DFT results

Crystal; Symmetry; System; Theory; Remark; Result; experiment
As2Ba3BiNa3; #189; -; MACE-MPA-0+D3(BJ) (machine-learned potential); -; lowest zone-center optical phonon frequency (negative if imaginary) 60.78 1/cm; -
CaGe3Te4; #6; -; PBEsol; without LO-TO splitting; maximum zone-center phonon frequency (no LO-TO splitting) 188 1/cm; -
AlGe2O6Ta; #148; -; rev-vdW-DF2; -; atomic volume 14.2 A^3/atom; -
Cs2UO4 (caesium uranate); #139; -; r²SCAN; -; enthalpy of formation -2.84 eV/atom; formation enthalpy -461 kcal/mol (298 K)
Hg2InLiS4; #31; -; r²SCAN; -; atomic volume 24.4 A^3/atom; -
BaCdNH; P63mc; -; DD-r2SCANH; -; calculated energy band gap 2.24 eV; -
Na6Si2O7 (hexasodium disilicate); #12; -; HSE06; doubtful: it includes the strain energy of another functional's geometry; enthalpy of formation -2.18 eV/atom; Na6Si2O7 (phase not stated): formation enthalpy -3632 kJ/mol, or -2.5095 eV/atom (298 K)
C3H6N6O5; #14; at 1.5 GPa; HSE06+D3(BJ); -; "calculated lowest direct bandgap 3.280 eV; hole effective mass (harmonic mean over directions) 5.315 mₑ"; -
AlIr2V; #225; -; PET-OMat-S (machine-learned potential); -; lowest zone-center optical phonon frequency (negative if imaginary) 70.37 1/cm; -
RbCN5O2; Cc; -; GW (G₀W₀@PBE); -; calculated energy band gap 6.37 eV; -
AuLa2Li5Y4; #139; -; PBEsol; -; enthalpy of formation -0.04 eV/atom; -
NbTaTl2Zn4; #123; -0.5% biaxial strain in the (110) plane; r²SCAN; -; "unit-cell parameter a 4.119 Å; c-axis length 16.01 Å; theoretical density 11.54 g/cm³; mean nearest-neighbour distance 2.867 Å; minimum first-shell distance around Ta 2.863 Å; maximum first-shell Ta–neighbour separation r_max 2.925 Å"; -